Computed values

an oxygen vacancy with 2 nearby Hf replaced by 2 Y, near the interface of monoclinic HfO2(001) with amorphous SiO2 (0.7 Å from interface 1 in m-HfO2) was studied in HSE06 (remark: one site in one model; shallow levels aren't counted), where its stable charge state with the Fermi level at the VBM of monoclinic HfO2 equals 0.00 e and its lowest-formation-energy charge state for EF at the conduction band edge of m-HfO2 equals -1 e.